{"formula": "OH adsorbed on Si-terminated NiSi2(111)", "xc": "r2SCAN+rVV10//rev-vdW-DF2", "remark": "the same calculation in rev-vdW-DF2 missed its lab check", "formation energy (against H2O(g) and H2(g)) [eV]": -1.29}
{"formula": "TiI on the Si-terminated (111) surface of C54-phase TiSi2", "xc": "optB88-vdW//rev-vdW-DF2", "remark": "the same calculation in rev-vdW-DF2 missed its lab check", "formation energy (against Ti(s), HI(g) and H2(g)) [eV]": -2.49}
{"formula": "NiO(dmap) adsorbed on Ni(111)", "case": "dmap: 1-dimethylamino-2-propoxide", "xc": "r2SCAN+rVV10//rev-vdW-DF2", "remark": "the same calculation in rev-vdW-DF2 missed its lab check", "formation energy (against Ni(s), CH4(g), H2O(g), NH3(g) and H2(g)) [eV]": 3.75}
{"formula": "CHCCHC(C)CHC/Ru(10-11) adsorption system", "xc": "optB88-vdW//rev-vdW-DF2", "remark": "the same calculation in rev-vdW-DF2 missed its lab check", "formation energy (against CH4(g) and H2(g)) [eV]": 6.56}